Formula & Case & Method & Remark & Log10 of the rate constant of crossing the barrier in s⁻¹ (400 °C) & Log10 of the rate constant of crossing the barrier in s⁻¹ (600 °C) & Log10 of the rate constant of crossing the barrier in s⁻¹ (800 °C) & Log10 of the rate constant of crossing the barrier in s⁻¹ (1000 °C) \\
\hline
Si(001) 2×1 surface without co-adsorbates & reaction CH(CH3)2* → H* + C3H6(g) (β-hydride elimination; the group's β H atom goes to a surface Si atom that is two bonds from its site) at the two atoms of one dimer (Si-CH(CH3)2 and Si-H), 2.36 nm² cell & transition-state theory on HSE06-D3(BJ)//r2SCAN+rVV10 & not checked against measurements; a state with two lone dangling bonds may have a lower, spin-polarized form & -0.4 & 2.8 & 4.8 & 6.2 \\